{"compound": "adsorbate-free W(110) paired with beta-Si3N4(0001) having 6.0 OH and 6.0 NH per square nanometre", "system": "initial uptake of tetrakis(dimethylamido)hafnium after the inhibitor acetic acid (100 Pa; a layer with a one-molecule gap in each cell wherever it stays), under 10 Pa of precursor", "method": "transition-state theory on rev-vdW-DF2//r2SCAN+rVV10 (no better than guessing on published processes)", "remark": "this method missed its lab check on sticking probabilities; first steps on ideal surfaces, not a film's selectivity; the slab has a lower form; this approach missed its lab check on selectivity; uptake on W(110) is rough", "log10(rate on W(110) / rate on hydroxylated Si3N4) at 150 °C": -32.1, "log10(rate on W(110) / rate on hydroxylated Si3N4) at 250 °C": -28.0, "log10(rate on W(110) / rate on hydroxylated Si3N4) at 350 °C": -24.9}